Simulation summary

otherwise hydrogen-terminated Si(001) 2x1 surface with rebonded SB-type steps, reaction SiF4(g) → SiF3* + F* (dissociative adsorption) at two neighbouring rebonded atoms at a step's foot (bare Si and bare Si), 4.73 nm² cell by transition-state theory on RPBE//r2SCAN+rVV10 (remark: r2SCAN+rVV10 missed its lab check on barriers) -> log10 r (r in s⁻¹ per free site), from the gas phase at 1 Torr and 400 °C -1.6, log10 r (r in s⁻¹ per free site), from the gas phase at 1 Torr and 600 °C -0.6, log10 r (r in s⁻¹ per free site), from the gas phase at 1 Torr and 800 °C 0.0, log10 r (r in s⁻¹ per free site), from the gas phase at 1 Torr and 1000 °C 0.5
β-Si3N4(0001) with 6.0 NH2 and 6.0 NH per nm², reaction N-BCl2* + NH3 → N-BCl(NH2)* + HCl (co-reactant's ligand exchange; following N-H* + BCl3 → N-BCl2* + HCl; the grafted B is bonded to one NH of the surface), 1.50 nm² cell by transition-state theory on rev-vdW-DF2//r2SCAN+rVV10 (remark: r2SCAN+rVV10 missed its lab check on barriers; the products lie above the transition state) -> log10 r (r in s⁻¹ per free site), from the gas phase at 1 Torr and 300 °C 4.4, log10 r (r in s⁻¹ per free site), from the gas phase at 1 Torr and 400 °C 4.0, log k (base 10, s⁻¹) referenced to the adsorbed state, T = 100 °C 8.9, log k (base 10, s⁻¹) referenced to the adsorbed state, T = 200 °C 9.8, log k (base 10, s⁻¹) referenced to the adsorbed state, T = 300 °C 10.4, log k (base 10, s⁻¹) referenced to the adsorbed state, T = 400 °C 10.8
otherwise H-covered Ge(110), reaction AsH3(g) → AsH2* + H* (dissociative adsorption) at two bonded surface atoms (bare Ge and bare Ge), 1.36 nm² cell by transition-state theory on r2SCAN+rVV10 (remark: this method missed its lab check on barriers) -> log10 r (r in s⁻¹ per free site), from the gas phase at 1 Torr and 300 °C 2.2, log10 r (r in s⁻¹ per free site), from the gas phase at 1 Torr and 400 °C 2.3, log10 r (r in s⁻¹ per free site), from the gas phase at 1 Torr and 500 °C 2.3, log k (base 10, s⁻¹) referenced to the adsorbed state, T = 300 °C 7.5, log k (base 10, s⁻¹) referenced to the adsorbed state, T = 400 °C 8.3, log k (base 10, s⁻¹) referenced to the adsorbed state, T = 500 °C 8.8
α-cristobalite SiO2(101) with 4.9 single silanols per nm², reaction O-MoCl4* + H2O → O-MoCl3(OH)* + HCl (co-reactant's ligand exchange; following O-H* + MoCl5 → O-MoCl4* + HCl; the grafted Mo is bonded to one O of the surface), 1.63 nm² cell by transition-state theory on RPBE//r2SCAN+rVV10 (remark: r2SCAN+rVV10 missed its lab check on barriers; a lower path may exist; the products lie above the transition state) -> log10 r (r in s⁻¹ per free site), from the gas phase at 1 Torr and 200 °C -3.7, log10 r (r in s⁻¹ per free site), from the gas phase at 1 Torr and 300 °C -2.9, log10 r (r in s⁻¹ per free site), from the gas phase at 1 Torr and 400 °C -2.3, log k (base 10, s⁻¹) referenced to the adsorbed state, T = 100 °C 2.6, log k (base 10, s⁻¹) referenced to the adsorbed state, T = 200 °C 4.7, log k (base 10, s⁻¹) referenced to the adsorbed state, T = 300 °C 6.0